Calculated properties

Task: estimate the DD-PBE0 on HSE06 geometries result for the Li–Cd complex (Li_{i}–Cd_{Ga}) in wurtzite GaN (charge +1, spin 1/2, about Cs symmetry, nucleus: Li with 3 N at 1.97 Å, 5 Ga at 2.34 to 2.41 Å and 1 Cd at 2.40 Å, part of the defect, 3.95 Å from the atom with the most spin).
Answer: isotropic ⁷Li hyperfine coupling a -0.28 MHz, axial ⁷Li hyperfine coupling b (A∥ = a + 2b) 0.22 MHz, quadrupole coupling eQVzz/h of ⁷Li -0.22 MHz and net spin on the atom (in its Voronoi cell) 0.000 electrons

Q: What does PBEsol on HSE06 geometries give for the Li–Zn complex (Li_{i}–Zn_{Ga}) in monoclinic Ga2O3 (charge +1, spin 1/2, on the Ga site with 4 O at a mean 1.84 Å, about C1 symmetry, nucleus: Li with 4 O at 1.74 to 2.12 Å, 1 Ga at 2.27 Å and 1 Zn at 2.27 Å, part of the defect, 3.55 Å from the atom with the most spin)?
A: The isotropic ⁷Li hyperfine coupling a is -0.19 MHz, the axial ⁷Li hyperfine coupling b (A∥ = a + 2b) is 0.38 MHz, the quadrupole coupling eQVzz/h of ⁷Li is -0.30 MHz and the net spin on the atom (in its Voronoi cell) is 0.000 electrons.